First-principles data

Task: estimate the PBE0 result for a nitrogen atom occupying an oxygen lattice site next to hydrogen at an interstitial site in baddeleyite-type HfO2 (remark: the host may rearrange around N_O–H_i(+6); N_O–H_i(+6) may not be converged; N_O(+5) may not be converged).
Answer: binding energy of the complex for N_O[+5] + H_i[+1] -> (N_O–H_i)[+6] (positive = bound) -0.85 eV

Task: estimate the hybrid DFT (HSE06) result for a bismuth substitutional next to a sulfur substitutional in diamond cubic Si (Fd-3m).
Answer: binding energy of the complex for Bi_Si[+1] + S_Si[0] -> (Bi_Si–S_Si)[+1] (positive = bound) 1.35 eV and binding energy of the complex for Bi_Si[0] + S_Si[0] -> (Bi_Si–S_Si)[0] (positive = bound) 1.41 eV

Task: estimate the DFT (r2SCAN) result for a manganese atom occupying a gallium lattice site next to a nitrogen self-interstitial in alpha-GaN.
Answer: binding energy of the complex for Mn_Ga[+1] + N_i[+1] -> (Mn_Ga–N_i)[+2] (positive = bound) 1.00 eV, binding energy of the complex for Mn_Ga[0] + N_i[+1] -> (Mn_Ga–N_i)[+1] (positive = bound) 1.44 eV, binding energy of the complex for Mn_Ga[-1] + N_i[+1] -> (Mn_Ga–N_i)[0] (positive = bound) 2.18 eV and binding energy of the complex for Mn_Ga[-1] + N_i[0] -> (Mn_Ga–N_i)[-1] (positive = bound) 1.56 eV

Q: What does DFT (r2SCAN) give for a germanium atom occupying an indium lattice site next to fluorine at an interstitial site in c-In2O3 (remark: Ge_In–F_i can rearrange into a lower defect; F_i can rearrange into a lower defect)?
A: The binding energy of the complex for Ge_In[+1] + F_i[0] -> (Ge_In–F_i)[+1] (positive = bound) is 0.34 eV and the binding energy of the complex for Ge_In[+1] + F_i[-1] -> (Ge_In–F_i)[0] (positive = bound) is 0.62 eV.

Task: estimate the hybrid DFT (HSE06) result for fluorine at an interstitial site next to hydrogen at an interstitial site in monoclinic ZrO2 (P21/c) (remark: F_i–H_i can rearrange into a lower defect; F_i(+1) can rearrange into a lower defect; F_i can rearrange into a lower defect).
Answer: binding energy of the complex for Fermi level at the host's own trapped hole's level (positive = bound) -0.06 eV

Task: estimate the DFT (r2SCAN) result for an indium atom occupying a gallium lattice site next to a sulfur atom occupying an oxygen lattice site in β-Ga2O3 (remark: In_Ga–S_O(+4) may not be converged; S_O(+4) may not be converged; the host may rearrange around S_O(+4)).
Answer: binding energy of the complex for In_Ga[0] + S_O[+4] -> (In_Ga–S_O)[+4] (positive = bound) -0.16 eV

Task: estimate the hybrid DFT (HSE06) result for a nitrogen atom occupying an oxygen lattice site next to hydrogen at an interstitial site in alpha-quartz SiO2 (P3221).
Answer: binding energy of the complex for Fermi energy at the valence band edge (positive = bound) -0.16 eV, binding energy of the complex for Fermi energy at mid-gap (positive = bound) 3.70 eV and binding energy of the complex for neutral pair from neutral constituents (positive = bound) 5.53 eV

Q: What does hybrid DFT (HSE06) give for a boron substitutional next to a magnesium substitutional in cubic diamond (C)?
A: The binding energy of the complex for Fermi energy at the valence band edge (positive = bound) is 3.03 eV, the binding energy of the complex for Fermi energy at mid-gap (positive = bound) is 0.38 eV, the binding energy of the complex for Fermi energy at the conduction band edge (positive = bound) is -3.45 eV and the binding energy of the complex for neutral pair from neutral constituents (positive = bound) is 3.03 eV.

Task: estimate the hybrid DFT (HSE06) result for C on N's site next to Ti on Si's site in β-Si3N4 (P63/m).
Answer: binding energy of the complex for Fermi energy at the valence band edge (positive = bound) -0.26 eV, binding energy of the complex for Fermi energy at mid-gap (positive = bound) 0.05 eV, binding energy of the complex for Fermi energy at the conduction band edge (positive = bound) -1.55 eV and binding energy of the complex for neutral pair from neutral constituents (positive = bound) -0.39 eV

Task: estimate the hybrid DFT (HSE06) result for a germanium monovacancy next to hydrogen at an interstitial site in rutile GeO2 (P42/mnm) (remark: v_Ge–H_i can rearrange into a lower defect; v_Ge can rearrange into a lower defect).
Answer: binding energy of the complex for Fermi energy at mid-gap (positive = bound) 3.30 eV

Task: estimate the DFT (r2SCAN) result for a phosphorus atom occupying a silicon lattice site next to hydrogen at an interstitial site in zircon-type HfSiO4 (remark: some electrons of P_Si–H_i(-4) may be the host's own; some electrons of P_Si(-3) may be the host's own).
Answer: binding energy of the complex for P_Si[-3] + H_i[-1] -> (P_Si–H_i)[-4] (positive = bound) -0.16 eV

Q: What does hybrid DFT (HSE06) give for an aluminum atom occupying a zinc lattice site next to a sodium atom occupying a zinc lattice site in zinc-blende ZnS (F-43m)?
A: The binding energy of the complex for Al_Zn[+1] + Na_Zn[-1] -> (Al_Zn–Na_Zn)[0] (positive = bound) is 0.50 eV.

Task: estimate the PBE0 result for a hafnium atom occupying an aluminum lattice site next to an oxygen monovacancy in rhombohedral perovskite LaAlO3.
Answer: binding energy of the complex for Hf_Al[+1] + V_O[+2] -> (Hf_Al–V_O)[+3] (positive = bound) -1.04 eV, binding energy of the complex for Hf_Al[+1] + V_O[+1] -> (Hf_Al–V_O)[+2] (positive = bound) -0.36 eV and binding energy of the complex for Hf_Al[+1] + V_O[0] -> (Hf_Al–V_O)[+1] (positive = bound) 0.08 eV

Task: estimate the hybrid DFT (HSE06) result for a gallium atom occupying an aluminum lattice site next to a hafnium atom occupying an aluminum lattice site in wurtzite AlN.
Answer: binding energy of the complex for Ga_Al[0] + Hf_Al[+1] -> (Ga_Al–Hf_Al)[+1] (positive = bound) 0.02 eV, binding energy of the complex for Ga_Al[0] + Hf_Al[0] -> (Ga_Al–Hf_Al)[0] (positive = bound) 0.01 eV and binding energy of the complex for Ga_Al[0] + Hf_Al[-1] -> (Ga_Al–Hf_Al)[-1] (positive = bound) 0.42 eV

Q: What does PBE0 give for an aluminum atom occupying a silicon lattice site next to a nitrogen monovacancy in Si2N2O (Cmc21) (remark: Al_Si–v_N(+2) can rearrange into a lower defect; Al_Si–v_N can rearrange into a lower defect; v_N(+3) can rearrange into a lower defect; v_N can rearrange into a lower defect)?
A: The binding energy of the complex for Al_Si[-1] + V_N[+3] -> (Al_Si–V_N)[+2] (positive = bound) is 2.83 eV.

Task: estimate the hybrid DFT (HSE06) result for a fluorine atom occupying an oxygen lattice site next to a lithium atom occupying a zinc lattice site in wurtzite ZnO (P63mc) (remark: Li_Zn probably holds its hole too weakly here).
Answer: binding energy of the complex for F_O[+1] + Li_Zn[-1] -> (F_O–Li_Zn)[0] (positive = bound) 0.90 eV